Calculated properties

Task: estimate the r2SCAN+rVV10 result for In4SnBi2Te (space group I-42m, tetragonal).
Answer: bulk modulus 38 GPa

Q: What does DFT-r2SCAN give for a Ti4NbOs(310) slab (space group C2/m, monoclinic)?
A: The surface energy per unit area is 2.20 J/m^2.

Task: estimate the DFT-r2SCAN result for FrSm63 (space group Fm-3m, cubic).
Answer: atomic volume 34.3 A^3/atom

Q: What does DFT-r2SCAN give for K3Y3AgMg4GaSe3S9 (space group P1)?
A: The G-modulus is 23 GPa and the elastic modulus (E) is 60 GPa.

Q: What does r2SCAN+rVV10 give for an In2SbSeS(0001) slab (space group P-3m1, trigonal)?
A: The VBM depth below vacuum is 5.02 eV.

Task: estimate the DFT-r2SCAN result for an Y3S4(001) slab (space group I4/mmm, tetragonal).
Answer: surface energy per unit area 0.69 J/m^2

Task: estimate the DFT-r2SCAN result for Ta3WNi2N (space group I41/amd, tetragonal).
Answer: atomic volume 13.4 A^3/atom

Q: What does DFT-r2SCAN give for Co2NiPt3 (space group P21/m)?
A: The mass density is 15.86 g/cm3, the energy relative to competing phases is 5 meV/atom, the cohesion energy is 5.33 eV per atom and the density of states at the Fermi level is 0.85 per eV per atom.

Q: What does r2SCAN+rVV10 give for Sc2Se3 (space group R-3c, rhombohedral)?
A: The mass density is 4.52 g/cm3, the energy relative to competing phases is 46 meV/atom and the cohesion energy is 5.22 eV per atom.
Experiment gives Sc2Se3 (Fddd) a cohesive energy of 4.91 eV per atom (heats of formation). Experiment gives Sc2Se3 (Sc2S3 type, orthorhombic, Fddd) a density of 4.55 g/cm³ (298 K).

Q: What does DFT-r2SCAN give for a Pt4Cu2ZnAl(112) slab (space group P4/mmm, tetragonal) (remark: on (112), O next to Al, H to Pt)?
A: The energy barrier for H2O dissociation from the molecularly adsorbed state (r²SCAN) is 0.45 eV and the ETS(H2O dissociation, r²SCAN) is -0.25 eV.

Q: What does the study of adsorption in HSE06 (starting from r2SCAN's structures) give for a CuGaSiTe4(100) slab (space group I-4, tetragonal)?
A: The CO adsorption energy (HSE06) is -0.56 eV.

Task: estimate the DFT-HSE06 result for LiAsTeO6 (space group P312).
Answer: theoretical E_gap 4.73 eV

Task: estimate the DFT-r2SCAN result for Ca2Ir2In (space group Immm, orthorhombic).
Answer: bulk modulus 90 GPa

Task: estimate the DFT-r2SCAN result for Sn7GeO16 (space group Immm).
Answer: G-modulus 101 GPa and elastic modulus (E) 261 GPa

Q: What does r2SCAN, against HSE06's band edges give for the point defect H_i in BaTi3O7 (space group P21/m, monoclinic)?
A: The defect donor level below the conduction band edge is 0.39 eV, the depth of the deepest CTL from the closest band edge is 0.39 eV and the ΔE_form(H_i, q = +1, EF = E_VBM) for a H2 gas reservoir is -2.25 eV.

Task: estimate the r2SCAN+rVV10 result for Mg2FeRu(P2O7)2 (space group P-1, triclinic).
Answer: atomic volume 11.0 A^3/atom

Q: What does DFT-r2SCAN give for CaAl2ThO6 (space group P21/m, monoclinic)?
A: The energy gain on self-trapping of an excess electron is 0.70 eV and the self-trapped electron level depth is 1.68 eV.

Task: estimate the DFT-r2SCAN result for a TiAl2Ge(112) slab (space group P42/mmc, tetragonal).
Answer: workfunction 4.19 eV

Q: What does DFT-PBEsol give for Mg24Pt16Zn9 (space group R3m, rhombohedral)?
A: The atomic volume is 16.9 A^3/atom.

Q: What does r2SCAN+U give for FeAlO3 (space group C2/m)?
A: The mass density is 4.18 g/cm3 and the energy relative to competing phases is 49 meV/atom.

Q: What does r2SCAN+rVV10 give for Hg17Te2 (space group P-3m1, trigonal)?
A: The mass density is 11.93 g/cm3, the cohesion energy is 0.91 eV per atom and the density of states at the Fermi level is 0.28 per eV per atom.

Q: What does DFT-r2SCAN give for a Cr2C(110) slab (space group Pnnm, orthorhombic)?
A: The surface energy per unit area is 2.35 J/m^2.

Q: What does DFT-r2SCAN give for Zr6Hg6C5 (space group P-6m2, hexagonal)?
A: The atomic volume is 17.7 A^3/atom.

Task: estimate the r2SCAN+rVV10 result for K2Ga7Te (space group R-3m, rhombohedral).
Answer: E_f -0.32 eV per atom

Task: estimate the DFT-r2SCAN result for Cr3Nb9S16 (space group P-3m1, trigonal) (remark: the magnetic order is undecided).
Answer: net magnetization 0.08 μ_B/atom

Q: What does DFT-PBEsol give for the (010) surface of Ti7In2Ga2B8 (space group Pmn21)?
A: The surface energy per unit area is 0.70 J/m^2.

Q: What does DFT-PBEsol give for Ba2Sc8ZrPd8Sb9S2 (space group I-4m2)?
A: The E_f is -1.15 eV per atom.

Task: estimate the DFT-r2SCAN result for PdBi3 (space group R-3m, rhombohedral).
Answer: bulk modulus 29 GPa

Task: estimate the DFT-r2SCAN result for the (1-10) surface of Mn2Fe7Si3 (space group P-1).
Answer: workfunction 4.15 eV

Q: What does DFT-HSE06 give for Ca5Y2O8 (space group Immm, orthorhombic)?
A: The theoretical minimum direct band gap is 4.73 eV.

Q: What does r2SCAN+rVV10 give for Sc4GeTe4 (space group C2/m, monoclinic)?
A: The Wulff shape elongation is 1.15, the Wulff shape flatness is 1.43, the area fraction of the dominant facet family in the Wulff shape is 37 %, the weighted surface energy of the Wulff shape is 0.55 J/m^2, the E_form (5 nm NP) is -1.209 eV per atom and the Wulff shape sphericity Ψ is 0.83.

Q: What does DFT-r2SCAN give for ScTaO4 (space group P-421m)?
A: The atomic volume is 11.8 A^3/atom.